Simulation summary

transition-state theory on r²SCAN+rVV10 predicts that the reaction Ru(C5H5)* + H2 → RuH* + CpH on methylated amorphous SiO2 (a model of SiOCH), with 2.8 Si-CH3 and 1.4 OH per nm², carrying the product of O-H* + RuCp2 → O-Ru(C5H5)* + CpH (1.45 nm² surface unit cell, gas-phase pressure of 10 Pa) (remark: not checked against measurements; a lower path may exist; a spin crossing wasn't calculated; its electronic state is in doubt; one patch of a glass that a learned potential made; the product can fall back, so it assumes a further step that takes 1 s; the slab may have a lower form; with estimated vibrations) has a log10 of the net rate per site in s⁻¹, ignoring competing reactions (150 °C) of -10.4, a log10 of the net rate per site in s⁻¹, ignoring competing reactions (250 °C) of -10.5, a log10 of the net rate per site in s⁻¹, ignoring competing reactions (350 °C) of -10.7 and a log10 of the net rate per site in s⁻¹, ignoring competing reactions (450 °C) of -10.8.
DFT (r2SCAN) gives an O atom (bonded to 1 In and 2 Ga; 3.51 Å from the defect) at an O vacancy holding two H (charge +2; as one H on metal and a hydroxyl; the missing O was bonded to 2 In and 1 Zn; nearest metals In at 2.0 Å, In at 2.3 Å, Zn at 2.7 Å, Ga at 3.4 Å and Ga at 3.6 Å) in amorphous InGaZnO4 (remark: not checked against measurements; a learned potential made the glass; the structure isn't a minimum in HSE06; without the cell's charged background, about 0.2 eV higher per unit of positive charge; with the core hole its sign may differ) an initial-state O 1s binding-energy shift (relative to its element's mean in the defect-free film) of -0.41 eV and an initial-state O 1s binding-energy shift (relative to the same atom without the defect) of 0.17 eV.
ωB97M-V//ωB97X-D3(BJ) predicts that the gas-phase dissociation B(CH2Ph)Cl2⁺ → BCl2⁺ + CH2Ph (remark: not checked against measurements) has a dissociation energy at 0 K of 2.62 eV.
ωB97M-V//ωB97X-D3(BJ) gives the gas-phase dissociation GaMe(hfac)⁻ → Ga(hfac)⁻ + CH3 (hfac: hexafluoroacetylacetonato) (remark: not checked against measurements; a ground state's spin is unsure) a dissociation energy at 0 K of 1.15 eV.
transition-state theory on r²SCAN+rVV10 predicts that the reaction SiF4(g) → SiF3* + F* (dissociative adsorption) at the two atoms of one dimer (bare Si and bare Si) on 2×1-reconstructed Si(001) with all other surface sites terminated by H (2.36 nm² surface cell) (remark: this method missed its lab check on barriers) has a log10 of the rate of crossing the barrier in s⁻¹ (from the gas at 1 Torr, per free site, 400 °C) of 1.4, a log10 of the rate of crossing the barrier in s⁻¹ (from the gas at 1 Torr, per free site, 600 °C) of 1.7, a log10 of the rate of crossing the barrier in s⁻¹ (from the gas at 1 Torr, per free site, 800 °C) of 1.9, a log10 of the rate of crossing the barrier in s⁻¹ (from the gas at 1 Torr, per free site, 1000 °C) of 2.0, a log10 of the rate constant of crossing the barrier in s⁻¹ (from the adsorbed state, 400 °C) of 9.7 and a log10 of the rate constant of crossing the barrier in s⁻¹ (from the adsorbed state, 600 °C) of 10.2.
r²SCAN+rVV10 gives FE-phase HfO2 (Pca21) with [La] = 6.25% of cation sites, compensating [V_O] = 1.56% of O sites and the dopants filling consecutive cation c-planes one by one (polar–spacer layer exchange pathway, uniform ferroelectric switching in a Hf30La2O63 supercell at zero stress) (remark: not checked against measurements) a switching barrier of 84.3 meV per formula unit, an energy of the reversed state relative to the start, with the dopants left in place of 14.3 meV per formula unit and a spontaneous polarization (half the charge switched along c) of 49.4 μC/cm².
harmonic transition-state theory on rev-vdW-DF2 gives CO* → C* + O* on CO-precovered Mo(110) (7.1 CO/nm²) (1.12 nm² surface supercell) (remark: this method missed its lab check on clean surfaces' barriers; the barrier may be too high, as the path starts above the reactants' lowest state) a log10 of the forward rate constant in s⁻¹ (200 °C) of 0.4, a log10 of the forward rate constant in s⁻¹ (300 °C) of 2.4 and a log10 of the forward rate constant in s⁻¹ (400 °C) of 3.8.
r²SCAN + T-matrix and Boltzmann transport predicts that a Li substitutional on Mg in periclase (magnesium oxide) (N_defect = 1e20 cm^-3, charge state -1, free-carrier scattering omitted) (remark: this method missed its lab check on dopants that give free carriers; the defect's scattering is probably a little low) has a reduction of the lattice thermal conductivity at 300 K of 8.5 % and an added thermal resistivity at 300 K of 1.7 m K/kW.
hybrid DFT (HSE06) predicts that an In substitutional on Hf in monoclinic hafnium oxide (P21/c) (charge +1, spin 1, about C1 symmetry, nucleus: O with 3 Hf at 2.10 to 2.15 Å and 1 O at 2.32 Å, 5.04 Å from the atom with the most spin) (remark: a lower, rearranged state exists) has a principal ¹⁷O hyperfine value (smallest in size) of 1.67 MHz, a principal ¹⁷O hyperfine value (middle in size) of 2.16 MHz, a principal ¹⁷O hyperfine value (largest in size) of -78.7 MHz and a core-polarization part of the isotropic ¹⁷O hyperfine coupling of 22.9 MHz.
r²SCAN+rVV10 gives rearranged NH2/NH-terminated amorphous Si3N4 after replacement of 3.4 NH2/nm² with Br (surface unit cell of 1.16 nm²) (remark: a rebuilt layer, which a real surface needn't reach; one patch of a glass that a learned potential made) a number of broken back bonds in the cell of 1.
RPBE//r²SCAN+rVV10 gives the reaction HBr(g) → Br(surface) + 1/2 H2(g) on bare Cu(100) following bromine adsorption, 11.8 × 10¹⁴ cm⁻² Br added (surface unit cell of 1.01 nm²) (remark: r2SCAN+rVV10 missed its lab check; a rebuilt layer, which a real surface needn't reach) a mean reaction energy (from zero up to this coverage) of -0.48 eV.
detailed balance with unit sticking on optB88-vdW//rev-vdW-DF2 gives the CH3CHO adsorbate on the Co/Si-terminated CoSi2(110) facet (remark: the same calculation in rev-vdW-DF2 missed its lab check on binding energies) a log10 of the desorption rate constant in s⁻¹ (200 °C) of -0.7, a log10 of the desorption rate constant in s⁻¹ (300 °C) of 2.5 and a log10 of the desorption rate constant in s⁻¹ (400 °C) of 4.7.
ωB97X-D3(BJ) predicts that the transition state of the gas-phase protolysis TaCl5 + (CH3)2NNH2 → Ta(CH3N(CH3)NH)Cl4 + HCl (singlet path) has a Ta-Cl distance (breaking bond) of 2.74 Å, a Ta-Cl Mayer bond order (breaking bond) of 0.46, a H-N distance (breaking bond) of 1.39 Å, a H-N Mayer bond order (breaking bond) of 0.26, a Ta-N distance (forming bond) of 2.11 Å and a Ta-N Mayer bond order (forming bond) of 1.22.
ωB97X-D3(BJ) predicts that gaseous Rh(hfac)(CO)2 (hfac: hexafluoroacetylacetonate) has a dipole moment of 1.22 D.
RPBE//rev-vdW-DF2 predicts that AlH3(N(CH3)3) adsorbed on Al-terminated θ-CuAl2(001) precovered with 2.2 dmap per nm² (1.83 nm² cell, dmap: 1-dimethylamino-2-propoxide) (remark: the same calculation in rev-vdW-DF2 missed its lab check on clean surfaces; the surface itself rearranges; the clean surface's cell may differ in width) has a change in adsorption energy from the clean surface (positive if weaker) of 1.61 eV.
DFT (r2SCAN) gives an In atom (bonded to 6 O; 3.34 Å from the defect) at an O vacancy (charge +2; the missing O was bonded to 2 In and 1 Zn; nearest metals Zn at 2.1 Å, In at 2.2 Å, In at 2.3 Å, In at 3.3 Å and Zn at 3.5 Å) in amorphous 2:1:3 indium-gallium-zinc oxide (remark: such values missed their lab check, which had only other elements; a learned potential made the glass; the sign means little, as η is near 1) a quadrupole coupling C_Q of ¹¹⁵In of -208 MHz and a field-gradient asymmetry η of 0.94.
transition-state theory on r²SCAN+rVV10 predicts that methoxo(methyl)bis(methylcyclopentadienyl)hafnium adsorbed on a full inhibitor layer of butanethiol (bound by BuSH → C4H9S* + ½ H2; 5.7 per nm²), less one molecule per cell, on bare Ru(0001) slab (1.57 nm² surface unit cell) (remark: not checked against measurements; with estimated vibrations) has a Arrhenius activation energy of molecular desorption (250 °C) of 0.66 eV, a log10 of the prefactor of molecular desorption in s⁻¹ (250 °C) of 18.8, a log10 of the rate constant of molecular desorption in s⁻¹ (150 °C) of 10.9 and a log10 of the rate constant of molecular desorption in s⁻¹ (250 °C) of 12.4.
DFT (r2SCAN) predicts that Cl on Al's site in Al3Nb (I4/mmm) (the 2b Al site, D022 structure) has a relaxation volume (256-site supercell) of 3.5 Å³, a distance from the defect atom to the nearest Nb atom of 2.68 Å and a Bader charge of the Cl defect atom of -0.92 e.
DFT (r2SCAN) predicts that O on C's site next to interstitial H in 4H-SiC (P63mc) (in its lowest form at each charge) (remark: not checked against measurements) has a relaxation volume (charge +1, Fermi level at the valence band top) of 3.6 Å³, a relaxation volume (charge +1, Fermi level at the conduction band bottom) of 3.9 Å³, a slope of the formation energy with tensile biaxial strain in the (001) plane (charge +1, Fermi level at the valence band top) of -144 meV/%, a slope of the formation energy with tensile strain under uniaxial stress along [100] (charge +1, Fermi level at the valence band top, minimum over orientations) of -155 meV/% and a slope of the formation energy with tensile strain under uniaxial stress along [100] (charge +1, Fermi level at the valence band top, maximum over orientations) of 4 meV/%.
r²SCAN-D4//ωB97X-D3(BJ) gives gaseous Cu(NH2) (name: amidocopper) (remark: not checked against measurements) a vertical ionization energy of 8.35 eV, an adiabatic ionization energy of 7.92 eV, a vertical electron affinity of 0.84 eV, an adiabatic electron affinity of 0.85 eV and an anion vertical detachment energy of 0.92 eV.
ωB97M-V/SMD//B3LYP-D4 predicts that the aqueous cleavage of the Ge-O bond of GeH(GeH3)2-OH (a cluster model of germanium) by F⁻ (3 additional explicit water molecules, 1 M etchant, associative mechanism) (remark: this method missed its lab check; in ωB97M-V/SMD it lies below a neighboring minimum, so is no barrier from that side) has a Gibbs energy of the second transition state relative to the separated reactants (H transfer, 25 °C) of 72.4 kJ/mol.
DFT (r2SCAN) predicts that an O atom (bonded to 2 In and 1 Ga; to 2 In and 2 Ga without the defect; 2.71 Å from the defect) at an O vacancy (charge +2; the missing O was bonded to 1 In and 2 Ga; nearest metals Ga at 2.0 Å, In at 2.4 Å, Ga at 2.5 Å, Ga at 3.4 Å and Ga at 3.7 Å) in amorphous InGaO_x (In/Ga = 1/5) (remark: not checked against measurements; a learned potential made the glass; the structure isn't a minimum in HSE06; includes a lasting rearrangement of the glass; without the cell's charged background, about 0.2 eV higher per unit of positive charge; with the core hole its sign may differ) has an initial-state O 1s binding-energy shift (relative to its element's mean in the defect-free film) of -0.11 eV and an initial-state O 1s binding-energy shift (relative to the same atom without the defect) of -0.47 eV.
r²SCAN ΔSCF gives a Si substitutional on In paired with a Ge substitutional on In in bixbyite indium oxide (charge +2, on the In site with 6 O at 2.13 to 2.23 Å, atom: O with 1 Si at 1.69 Å and 2 In at 2.32 to 2.47 Å, 1.7 Å from the defect) (remark: such values missed their lab check) a core-level O 1s binding-energy shift (relative to the perfect crystal) of 1.14 eV, an initial-state part of the O 1s shift (relative to the perfect crystal) of 0.80 eV and a final-state (screening) part of the O 1s shift (relative to the perfect crystal) of 0.34 eV.
PBEsol ΔSCF on r²SCAN+rVV10 geometries predicts that a C atom (in C5CrO5; bonded to O and Cr; one of 4 alike) of reacted Cr(CO)6 (split into C5CrO5 (on Al and Ni) and CO (on Ni)) on bare (110) face of NiAl (adsorbed at a surface density of 1.08 × 10¹⁴ per cm²) (remark: its lab check passed, but had no case like this; other products may be lower) has a core-level C 1s binding energy (from the Fermi level, calibrated to one measured line) of 285.76 eV.
ωB97X-D3(BJ) gives the gas-phase proton-transfer reaction AlF3 + HI → AlF2I + HF a Al-F distance (reacting bond in the first reactant) of 1.64 Å, a Al-F Mayer bond order (reacting bond in the first reactant) of 1.15, a Hirshfeld charge on the Al in the first reactant of 0.86 e, a H-I distance (reacting bond in the second reactant) of 1.61 Å and a H-I Mayer bond order (reacting bond in the second reactant) of 0.99.
hybrid DFT (HSE06) gives a Li substitutional on Ga in monoclinic gallium oxide (Ga sublattice position coordinated by 4 O atoms, mean separation 1.84 Å, total spin magnetization 2 μB (charge state 0), 1 μB (charge state -1)) (remark: the host also self-traps holes; such energies were too low in their lab check) a vertical emission energy if radiative (hole capture at charge -1) of 0.31 eV and a vertical photoionization energy (hole release from charge 0) of 2.54 eV.
PBE0-D3(BJ)//ωB97X-D3(BJ) predicts that the gas-phase dissociative electron attachment e⁻ + WO2(OMe)2 → WO2(OMe) + OCH3⁻ (remark: not checked against measurements) has a thermochemical threshold energy at 0 K of 3.11 eV.
DFT (r2SCAN) predicts that B at a vacancy trap on the Rh sublattice of RhSi (rhodium silicide) (Pnma) (B adjacent to 3 Si and 2 Rh, including the cost of creating the vacancy, alpha-rhombohedral boron as B source, elemental reservoir for the removed Rh) (remark: not checked against measurements) has a solution energy (without zero-point energy) of 3.79 eV.
r²SCAN+rVV10 predicts that a 4-atom Pt cluster on bare WC(0001), ending in W (lowest heaped or upright form) has a shortest Pt-Pt distance within the cluster of 2.59 Å, a shortest distance to a surface W atom of 2.57 Å, a net Bader charge on the cluster of -2.31 e, a net Hirshfeld spin moment on the cluster of 0.0 μB and an adhesion energy against the free cluster frozen in this shape (positive if bound) of 15.73 eV.
PBE0-D3(BJ)//ωB97X-D3(BJ) predicts that the gas-phase dissociative ionization e⁻ + NbF5(NH3) → NbF5 + NH3⁺ + 2 e⁻ (remark: not checked against measurements) has a thermochemical threshold energy at 0 K of 11.16 eV.
RPBE predicts that interstitial N at the coincidence interface of tetragonal MoSi2(110) with β-Si3N4(0001) (one solute atom per 0.53 nm², matched at 3:1 surface cells, rotated by 29.9°, Si3N4 strained by 3.1% and 2.8%) (remark: the same calculation in r2SCAN missed its lab check; an idealized interface, with no sites tried inside the Si3N4; the fracture surfaces are metastable; includes a transfer of charge that parted faces wouldn't have) has a Rice-Wang change in the work of separation per solute atom (negative if embrittling) (solute on the Si3N4 fracture surface) of 0.71 eV.
hybrid DFT (HSE06) predicts that H in an interstitial position in GeSi3 (P-4m2) (chemically ordered alloy, elemental reservoirs (Δμi = 0 for all species)) (remark: a lower state may be missing; not checked against measurements) has a formation energy with Fermi level in mid gap of 1.40 eV, a most stable charge with Fermi level in mid gap of 1 e, a formation energy with Fermi level at valence band top (charge +1) of 0.93 eV and a formation energy with Fermi level at valence band top (charge -1) of 2.09 eV.